Computed values

wet-etch step in which aqueous HF2⁻ breaks the Ge-Si bond of the SiGe cluster model Ge(SiH3)(OH)2-SiH3, 3 additional explicit H₂O, etchant at 1 mol L⁻¹, associative reaction path by PBE0-D3(BJ)/SMD//B3LYP-D4 (remark: this method missed its lab check; the change with temperature is unreliable; ωB97M-V's barriers for Ge and SiGe are far above those from measured etch rates) => common logarithm of the transition-state theory (TST) rate per bond per second in 1 molar etchant at 80 °C -8.1
aqueous cleavage of the Si-N bond of Si(OSi(OH)3)(OH)2-NHSiH3 (a cluster model of nitride with silica on it) by HF with H3O⁺, 3 more waters included explicitly, 1 mol dm⁻³ etchant with its components already associated, proceeds associatively by LC-ωPBE-D3(BJ)/SMD//B3LYP-D4 (remark: this method missed its lab check; the change with temperature is unreliable; ωB97M-V's Si-N barriers are far below those from measured etch rates) => log10 of the per-bond transition state theory rate in s⁻¹ at 80 °C with 1 M preformed etchant complex 6.0
the aqueous cleavage of the Si-O bond of Si(OH)3-OSiF3 (a cluster model of SiO2) by HF2⁻, 3 further explicit waters, etchant at 1 mol/L, associative path by r2SCAN-D4/SMD//B3LYP-D4 (remark: this method missed its lab check; the change with temperature is unreliable) => common logarithm of the transition-state theory (TST) rate per bond per second in 1 molar etchant at 80 °C 8.2
the aqueous cleavage of the Si-Si bond of Si(OH)2F-SiH3 (a cluster model of silicon) by HF, 3 further explicit waters, etchant at 1 mol/L, associative path by LC-ωPBE-D3(BJ)/SMD//B3LYP-D4 (remark: this method missed its lab check; the change with temperature is unreliable) => common logarithm of the transition-state theory (TST) rate per bond per second in 1 molar etchant at 80 °C -3.6
Si–Si scission in SiH2(SiH3)-SiH3 (Si cluster model) by HO2⁻ in water without O–O scission, 3 additional explicit H₂O, etchant at 1 mol L⁻¹, associative reaction path by r2SCAN-D4/SMD//B3LYP-D4 (remark: this method missed its lab check; the change with temperature is unreliable; rough, as its top isn't a saddle) => common logarithm of the transition-state theory (TST) rate per bond per second in 1 molar etchant at 80 °C 0.9
Si–H bond cleavage in the silicon cluster model Si(SiH3)3-H by HF2⁻ in aqueous solution, 3 additional explicit H₂O, etchant at 1 mol L⁻¹, associative reaction path by ωB97M-V/C-PCM//B3LYP-D4 (remark: this method missed its lab check; the change with temperature is unreliable) => common logarithm of the transition-state theory (TST) rate per bond per second in 1 molar etchant at 80 °C -2.0
the aqueous cleavage of the Si-N bond of Si(NHSiH3)2(OH)-NHSiH3 (a cluster model of silicon nitride) by H2SO4, 3 further explicit waters, etchant at 1 mol/L, its parts already together, associative path by ωB97M-V/C-PCM//B3LYP-D4 (remark: this method missed its lab check; the change with temperature is unreliable; ωB97M-V's Si-N barriers are far below those from measured etch rates) => log10 of the per-bond transition state theory rate in s⁻¹ at 80 °C with 1 M preformed etchant complex 9.4, log10 of the per-bond transition state theory rate in s⁻¹ at 160 °C with 1 M preformed etchant complex 7.9
aqueous cleavage of the Si-Si bond of SiH2-SiH2 in the ring SiH2(SiH2)3 (a cluster model of amorphous silicon) by water, extra explicit H2O: 3, medium: pure water, mechanism: direct with no adduct by DLPNO-CCSD(T)/CBS//B3LYP-D4 plus ωB97M-V/SMD solvation (remark: this method missed its lab check; the change with temperature is unreliable) => common logarithm of the transition-state theory (TST) rate per bond per second in pure water at 80 °C -3.6, common logarithm of the transition-state theory (TST) rate per bond per second in pure water at 160 °C -1.9
the aqueous cleavage of the Si-O bond of Si(OSiH3)2(OCH3)-OSiH3 (a cluster model of SiO2) by acid hydrolysis with H3O⁺, 3 further explicit waters, etchant at 1 mol/L, associative path by PBE0-D3(BJ)/SMD//B3LYP-D4 (remark: this method missed its lab check; the change with temperature is unreliable; probably too high, as the hydronium must stay beside the bond) => common logarithm of the transition-state theory (TST) rate per bond per second in 1 molar etchant at 80 °C -2.1, common logarithm of the transition-state theory (TST) rate per bond per second in 1 molar etchant at 160 °C -1.2
aqueous oxidation of the Ge-H bond of GeH(GeH3)2-H (a cluster model of germanium) by H2O2 with HCl, 3 additional explicit water molecules, 1 M preassociated etchant, single-step oxidation by PBE0-D3(BJ)/SMD//B3LYP-D4 (remark: this method missed its lab check; the change with temperature is unreliable; B3LYP-D4 and ωB97M-V disagree, so the saddle may be misplaced; ωB97M-V's barriers for Ge and SiGe are far above those from measured etch rates) => log10 of the per-bond transition state theory rate in s⁻¹ at 80 °C with 1 M preformed etchant complex -3.9
the aqueous cleavage of the Al-N bond of Al(OH)2(H2O)-NHAl(OH)2(H2O) (a cluster model of AlN) by F⁻, 3 further explicit waters, etchant at 1 mol/L, a path on which the metal first binds the new group by DLPNO-CCSD(T)/CBS//B3LYP-D4 plus ωB97M-V/SMD solvation (remark: this method missed its lab check; the change with temperature is unreliable; the metal has fewer neighbors than in many solids, so may react far more easily than its film; the metal may hold too few waters; ωB97M-V's barriers on metals are below measured ones; forms with a further bridge, which can be much lower, were left out) => common logarithm of the transition-state theory (TST) rate per bond per second in 1 molar etchant at 80 °C 4.6
the aqueous cleavage of the Ge-O bond of Ge(OH)3-OGeH3 (a cluster model of GeO2) by H2O2 (keeping its O-O bond), 3 further explicit waters, etchant at 1 mol/L, associative path by r2SCAN-D4/SMD//B3LYP-D4 (remark: this method missed its lab check; the change with temperature is unreliable) => common logarithm of the transition-state theory (TST) rate per bond per second in 1 molar etchant at 80 °C 5.1
the aqueous cleavage of the Ti-N bond of Ti(OH)3-NHTi(OH)3 (a cluster model of the oxidised surface of a nitride of Ti) by acetic acid, 3 further explicit waters, etchant at 1 mol/L, a path on which the metal first binds the new group by ωB97M-V/C-PCM//B3LYP-D4 (remark: this method missed its lab check; the change with temperature is unreliable; a lower path may exist; the metal has fewer neighbors than in many solids, so may react far more easily than its film; the metal may hold too few waters; ωB97M-V's barriers on metals are below measured ones; forms with a further bridge, which can be much lower, were left out) => common logarithm of the transition-state theory (TST) rate per bond per second in 1 molar etchant at 80 °C 10.5
aqueous cleavage of the Si-H bond of Si(OSiH3)3-H (a cluster model of silicon's native oxide) by water (helped by HF), 3 additional explicit H₂O, etchant at 1 mol L⁻¹, associative reaction path by ωB97M-V/C-PCM//B3LYP-D4 (remark: this method missed its lab check; the change with temperature is unreliable) => common logarithm of the transition-state theory (TST) rate per bond per second in 1 molar etchant at 80 °C -8.1
aqueous-phase reaction of HF2⁻ with Si(OH)2F-SiH3 (Si cluster model) that breaks the Si-Si bond, 3 additional explicit H₂O, etchant at 1 mol L⁻¹, associative reaction path by DLPNO-CCSD(T)/CBS//B3LYP-D4 plus ωB97M-V/SMD solvation (remark: this method missed its lab check; the change with temperature is unreliable) => common logarithm of the transition-state theory (TST) rate per bond per second in 1 molar etchant at 80 °C 1.2
the aqueous cleavage of the Si-O bond of Si(CH3)2F-OSiH3 (a cluster model of a low-k organosilicate) by OH⁻, 3 further explicit waters, etchant at 1 mol/L, associative path by r2SCAN-D4/SMD//B3LYP-D4 (remark: this method missed its lab check; the change with temperature is unreliable) => common logarithm of the transition-state theory (TST) rate per bond per second in 1 molar etchant at 80 °C 4.4
aqueous-phase Si–N bond breaking by NH3 in silicon nitride modeled by the Si(NHSiH3)2(OH)-NHSiH3 cluster, 3 additional explicit H₂O, etchant at 1 mol L⁻¹, associative reaction path by PBE0-D3(BJ)/SMD//B3LYP-D4 (remark: this method missed its lab check; the change with temperature is unreliable; ωB97M-V's Si-N barriers are far below those from measured etch rates) => common logarithm of the transition-state theory (TST) rate per bond per second in 1 molar etchant at 80 °C -2.2
the aqueous cleavage of the Si-Si bond of SiH2(OH)-SiH2OH (a cluster model of silicon) by HF, 3 further explicit waters, etchant at 1 mol/L, associative path by ωB97M-V/C-PCM//B3LYP-D4 (remark: this method missed its lab check; the change with temperature is unreliable) => common logarithm of the transition-state theory (TST) rate per bond per second in 1 molar etchant at 80 °C 2.0
Si(GeH3)(SiH3)2-H + HF2⁻ (aqueous Si-H cleavage, SiGe cluster model), 3 more waters included explicitly, 1 mol dm⁻³ etchant, proceeds directly with no adduct by ωB97M-V/C-PCM//B3LYP-D4 (remark: this method missed its lab check; the change with temperature is unreliable) => common logarithm of the transition-state theory (TST) rate per bond per second in 1 molar etchant at 80 °C -2.4
Hf–O bond cleavage in Hf(OH)3-OHf(OH)3 (a cluster model of HfO2) by HF together with H3O⁺ in aqueous solution, 1 M pre-complexed etchant, +3 explicit H2O, new metal-ligand bond forms first by PBE0-D3(BJ)/SMD//B3LYP-D4 (remark: this method missed its lab check; the change with temperature is unreliable; the metal has fewer neighbors than in many solids, so may react far more easily than its film; the metal may hold too few waters; ωB97M-V's barriers on metals are below measured ones; forms with a further bridge, which can be much lower, were left out) => log10 of the per-bond transition state theory rate in s⁻¹ at 80 °C with 1 M preformed etchant complex 3.8
F⁻-induced Si–N bond scission in Si(NH2)2(OH)-NH2 (a cluster representing silicon nitride) in water, 3 additional explicit H₂O, etchant at 1 mol L⁻¹, associative reaction path by DLPNO-CCSD(T)/CBS//B3LYP-D4 plus ωB97M-V/SMD solvation (remark: this method missed its lab check; the change with temperature is unreliable; ωB97M-V's Si-N barriers are far below those from measured etch rates) => common logarithm of the transition-state theory (TST) rate per bond per second in 1 molar etchant at 80 °C 1.4
the aqueous cleavage of the Si-Cl bond of SiCl2(OH)-Cl by water (helped by HF), 3 further explicit waters, etchant at 1 mol/L, associative path by r2SCAN-D4/SMD//B3LYP-D4 (remark: this method missed its lab check; the change with temperature is unreliable) => common logarithm of the transition-state theory (TST) rate per bond per second in 1 molar etchant at 80 °C 4.6
aqueous-phase rupture of the Si–O linkage by the HF2⁻ ion in aluminum silicate modeled as the cluster Si(OH)3-OAl(OH)2(H2O), 3 additional explicit H₂O, etchant at 1 mol L⁻¹, associative reaction path by PBE0-D3(BJ)/SMD//B3LYP-D4 (remark: this method missed its lab check; the change with temperature is unreliable; the metal has fewer neighbors than in many solids, so may react far more easily than its film; the metal may hold too few waters; forms with a further bridge, which can be much lower, were left out) => common logarithm of the transition-state theory (TST) rate per bond per second in 1 molar etchant at 80 °C 4.3
the aqueous oxidation of the Si-Si bond of SiH(SiH3)2-SiH3 (a cluster model of silicon) by H2O2 with NH3, 3 further explicit waters, etchant at 1 mol/L, its parts already together, multistep oxidation by ωB97M-V/C-PCM//B3LYP-D4 (remark: this method missed its lab check; the change with temperature is unreliable) => log10 of the per-bond transition state theory rate in s⁻¹ at 80 °C with 1 M preformed etchant complex -2.6
aqueous cleavage of the Si-H bond of Si(OSiH3)(SiH3)(OH)-H (a cluster model of silicon with oxygen) by OH⁻, 3 additional explicit H₂O, etchant at 1 mol L⁻¹, associative reaction path by PBE0-D3(BJ)/SMD//B3LYP-D4 (remark: this method missed its lab check; the change with temperature is unreliable) => common logarithm of the transition-state theory (TST) rate per bond per second in 1 molar etchant at 80 °C 6.2
H3PO4-induced splitting of Ga(OH)2(H2O)-AsH2 (GaAs model cluster) at its Ga–As bond under aqueous conditions, 2 additional explicit H₂O, etchant at 1 mol L⁻¹, path starting with binding of the new group at the metal center by r2SCAN-D4/SMD//B3LYP-D4 (remark: this method missed its lab check; the change with temperature is unreliable; the metal has fewer neighbors than in many solids, so may react far more easily than its film; the metal may hold too few waters; ωB97M-V's barriers on metals are below measured ones) => common logarithm of the transition-state theory (TST) rate per bond per second in 1 molar etchant at 80 °C 4.7, common logarithm of the transition-state theory (TST) rate per bond per second in 1 molar etchant at 160 °C 6.3
oxidation of the In–Sb bond in the InSb cluster model InCl2(H2O)-SbH2 by H2O2 in aqueous solution, 1 M etchant, +3 explicit H2O, multi-step oxidation by PBE0-D3(BJ)/SMD//B3LYP-D4 (remark: this method missed its lab check; the change with temperature is unreliable; B3LYP-D4 and ωB97M-V disagree, so the saddle may be misplaced; the metal has fewer neighbors than in many solids, so may react far more easily than its film; the metal may hold too few waters; ωB97M-V's barriers on metals are below measured ones) => common logarithm of the transition-state theory (TST) rate per bond per second in 1 molar etchant at 80 °C -2.3
the aqueous cleavage of the Si-N bond of Si(NHSiH3)(OH)2-NHSiH3 (a cluster model of silicon nitride) by HF with H3O⁺, 3 further explicit waters, etchant at 1 mol/L, its parts already together, associative path by LC-ωPBE-D3(BJ)/SMD//B3LYP-D4 (remark: this method missed its lab check; the change with temperature is unreliable; rough, as its top isn't a saddle; ωB97M-V's Si-N barriers are far below those from measured etch rates) => log10 of the per-bond transition state theory rate in s⁻¹ at 80 °C with 1 M preformed etchant complex 6.5
aq. HO2⁻ oxidation of Si(OH)2F-SiH3 (Si-Si bond, Si cluster model), 1 M etchant, +3 explicit H2O, multi-step oxidation by ωB97M-V/C-PCM//B3LYP-D4 (remark: this method missed its lab check; the change with temperature is unreliable) => common logarithm of the transition-state theory (TST) rate per bond per second in 1 molar etchant at 80 °C 6.9
aqueous cleavage of the Si-O bond of Si(OH)3-OH by two HF, 3 more waters included explicitly, 1 mol dm⁻³ etchant with its components already associated, proceeds associatively by ωB97M-V/C-PCM//B3LYP-D4 (remark: this method missed its lab check; the change with temperature is unreliable) => log10 of the per-bond transition state theory rate in s⁻¹ at 80 °C with 1 M preformed etchant complex 2.0
oxidation of the Si-Si linkage in Si(OH)3-SiH3 (a molecular model of silicon) in aqueous media with H2O2 as the oxidant, no additional explicit water molecules, 1 M etchant, stepwise oxidation by DLPNO-CCSD(T)/CBS//B3LYP-D4 plus ωB97M-V/SMD solvation (remark: this method missed its lab check; the change with temperature is unreliable) => common logarithm of the transition-state theory (TST) rate per bond per second in 1 molar etchant at 80 °C -7.8
aqueous cleavage of the Sb-O bond of Sb(OH)2-OSb(OH)2 (a cluster model of the native oxide of a III-V compound of Sb) by HCl, 3 more waters included explicitly, 1 mol dm⁻³ etchant with its components already associated, proceeds associatively by r2SCAN-D4/SMD//B3LYP-D4 (remark: this method missed its lab check; the change with temperature is unreliable) => log10 of the per-bond transition state theory rate in s⁻¹ at 80 °C with 1 M preformed etchant complex 10.2